PtMo₂Ti₃ (110) surface (space group P4/mmm, no. 123), 4.4 Å thick layer by r2SCAN → surface energy 2.29 J/m2
AgLa₂Si₂ (010) surface (space group C2/m, no. 12), 8.9 Å thick layer by MS-PBEl (remark: doubtful: it includes the strain energy of another functional's geometry) → surface energy 1.16 J/m2
BeZnS2 (space group Cm), (010) surface, 9.0 Å film by PET-OMat-S (machine-learned potential) → surface energy 0.45 J/m2
MnTl₂Cl₂Br₄ (101) surface (space group I4/mmm, no. 139), 22.8 Å thick layer by r2SCAN+rVV10 (remark: doubtful: it includes the strain energy of another functional's geometry) → surface energy 0.16 J/m2
MnP-type NiSi (001) surface, 11.0 Å thick layer by PBEsol → surface energy 2.13 J/m2
Rh₂BaB₂ (101) surface (space group I4/mmm, no. 139), 11.0 Å thick layer by HISS+SOC (remark: doubtful: it includes the strain energy of another functional's geometry) → surface energy 1.54 J/m2
HfTeH₂ (112̄0) surface (space group R3m, no. 160), 8.9 Å thick layer by SevenNet-l3i5 (machine-learned potential) → surface energy 0.42 J/m2
NaCsPH (112̄0) surface (space group P3m1, no. 156), 10.2 Å thick layer by optB86b-vdW (remark: doubtful: it includes the strain energy of another functional's geometry) → surface energy 0.41 J/m2
BaTlAs (space group P3m1), (11-20) surface, 11.5 Å film by HSE06 (remark: doubtful: it includes the strain energy of another functional's geometry) → surface energy 0.42 J/m2
GaPd₅Pt₆ (001) surface (space group Immm, no. 71), 17.5 Å thick layer by LDA (remark: doubtful: it includes the strain energy of another functional's geometry) → surface energy 2.44 J/m2
NH₄At (110) surface (space group P4̄3m, no. 215), 9.2 Å thick layer by LDA (remark: doubtful: it includes the strain energy of another functional's geometry) → surface energy 0.21 J/m2
CdSr₂Sb₂ (100) surface (space group Cmc2₁, no. 36), 4.7 Å thick layer by HSE06 → surface energy 0.66 J/m2